Calculated properties

When the (110) surface plane of FeNi$_{3}$P$_{2}$ (C2/c) (13.5 Å film) is calculated with HSE12s (remark: doubtful: it includes the strain energy of another functional's geometry), the E$_{surf}$ is 1.2 J/m2.
We ran DFT-PBEsol on the (11-20) surface plane of BaZn$_{2}$Al (R3m) (8.7 Å film) and found that its E$_{surf}$ is 0.7 J/m2.
When the (100) surface plane of MgGa$_{2}$SiN$_{4}$ (I-42m) (4.5 Å film) is calculated with DFT-HSE06 (remark: doubtful: it includes the strain energy of another functional's geometry), the E$_{surf}$ is 3.4 J/m2.
When the (11-20) surface plane of Nb$_{2}$AuC (R3m) (7.8 Å film) is calculated with DFT-PBEsol, the E$_{surf}$ is 2.5 J/m2.
We ran r²SCAN+SOC on the (0001) surface plane of Ta$_{2}$Nb$_{5}$ (R-3m) (6.6 Å film) and found that its E$_{surf}$ is 2.9 J/m2.
When the (100) surface of InGa3 (I4/mmm) (10.2 Å film) is calculated with DFT-r2SCAN, the E$_{surf}$ is 0.5 J/m2.
We ran PBEsol+SOC on the (11-20) surface plane of FrKCl$_{2}$ (R-3m) (9.3 Å film) and found that its E$_{surf}$ is 0.2 J/m2.
When the (010) surface plane of Y$_{6}$SiTe$_{3}$S$_{2}$ (C2/m) (12.2 Å film) is calculated with r²SCAN+SOC (remark: doubtful: it includes the strain energy of another functional's geometry), the E$_{surf}$ is 0.9 J/m2.
We ran PET-OMat-S (machine-learned potential) on the (110) surface of TiFe2Si (Fm-3m) (4.0 Å film) and found that its E$_{surf}$ is 2.4 J/m2.
We ran TM on the (11-20) surface plane of MgHf$_{2}$C (R-3m) (9.8 Å film) (remark: doubtful: it includes the strain energy of another functional's geometry) and found that its E$_{surf}$ is 2.4 J/m2.
When the (100) surface of tetragonal Ge2 Pt2 Sm1 (P4/nmm) (4.3 Å film) is calculated with DFT-PBEsol, the E$_{surf}$ is 1.1 J/m2.
We ran SevenNet-l3i5 (machine-learned potential) on the (001) surface plane of TaNi$_{6}$Cu$_{5}$ (P2/m) (6.1 Å film) and found that its E$_{surf}$ is 1.4 J/m2.
When the (001) surface plane of PtPd$_{3}$Ag$_{2}$ (P2$_{1}$/m) (8.4 Å film) is calculated with EAM (force field), the E$_{surf}$ is 1.4 J/m2.
We ran r²SCAN+rVV10 on the (100) surface plane of lead iron tantalate (I4/m) (8.4 Å film) (remark: not the ground state; doubtful: it includes the strain energy of another functional's geometry) and found that its E$_{surf}$ is 1.3 J/m2.
We ran vdW-DF on the (100) surface plane of IrPt (P4/nmm) (8.2 Å film) (remark: doubtful: it includes the strain energy of another functional's geometry) and found that its E$_{surf}$ is 2.3 J/m2.
We ran DFT-r2SCAN on the (100) surface plane of Sr$_{2}$Ag$_{2}$Ga (C2/c) (5.0 Å film) and found that its E$_{surf}$ is 0.6 J/m2.
We ran DFT-r2SCAN on the (11-20) surface plane of Sc$_{2}$ZrO (P6$_{3}$/mmc) (7.9 Å film) and found that its E$_{surf}$ is 1.5 J/m2.
We ran DFT-PBEsol on the (010) surface plane of ordered K$_{0.4}$Li$_{0.6}$Br (C2/m) (4.2 Å film) and found that its E$_{surf}$ is 0.2 J/m2.
We ran DFT-HSE06 on the (100) surface of Pd5Ag4 (I4/mmm) (4.2 Å film) (remark: doubtful: it includes the strain energy of another functional's geometry) and found that its E$_{surf}$ is 1.4 J/m2.
We ran BLYP on the (11-20) surface of Ir3Ni (P-6m2) (5.4 Å film) (remark: doubtful: it includes the strain energy of another functional's geometry) and found that its E$_{surf}$ is 2.5 J/m2.
When the (101) surface plane of ScMo$_{2}$Al$_{4}$ (I4/mmm) (16.5 Å film) is calculated with PET-OMAD-S (machine-learned potential), the E$_{surf}$ is 1.9 J/m2.
When the (110) surface plane of SrYAgSSe$_{2}$ (Cmcm) (7.8 Å film) is calculated with DFT-HSE06, the E$_{surf}$ is 0.6 J/m2.
When the (110) surface of ScAuAgGa (F-43m) (9.2 Å film) is calculated with TM (remark: doubtful: it includes the strain energy of another functional's geometry), the E$_{surf}$ is 1.4 J/m2.
We ran DFT-PBEsol on the (110) surface plane of CoNiAs (F-43m) (9.5 Å film) and found that its E$_{surf}$ is 1.6 J/m2.
We ran DFT-r2SCAN on the (11-20) surface plane of ScZrCu$_{4}$Ga$_{2}$ (P-6m2) (8.3 Å film) and found that its E$_{surf}$ is 1.8 J/m2.
When the (110) surface plane of Fe$_{5}$Co$_{2}$Pt$_{2}$Ni (P4mm) (3.8 Å film) is calculated with DFT-PBEsol, the E$_{surf}$ is 2.5 J/m2.
We ran WC on the (100) surface of Pd5Au (Cmmm) (7.8 Å film) (remark: doubtful: it includes the strain energy of another functional's geometry) and found that its E$_{surf}$ is 1.9 J/m2.
When the (010) surface plane of HfTa$_{2}$MoC$_{4}$ (C2/m) (6.3 Å film) is calculated with DFT-HSE06 (remark: doubtful: it includes the strain energy of another functional's geometry), the E$_{surf}$ is 3.4 J/m2.
When the (010) surface plane of ytterbium(II) bromide (Pnnm) (13.5 Å film) is calculated with DFT-HSE06, the E$_{surf}$ is 0.2 J/m2.
We ran PET-OMat-S (machine-learned potential) on the (010) surface plane of Au$_{8}$CuGe$_{2}$ (C2/m) (5.3 Å film) and found that its E$_{surf}$ is 0.6 J/m2.
When the (11-20) surface plane of Sr$_{2}$NiGe (R3m) (8.4 Å film) is calculated with MACE-MPA-0 (machine-learned potential), the E$_{surf}$ is 0.6 J/m2.
When the (001) surface plane of CoNi$_{2}$ (I4$_{1}$/amd) (5.2 Å film) is calculated with MEAM (force field), the E$_{surf}$ is 2.0 J/m2.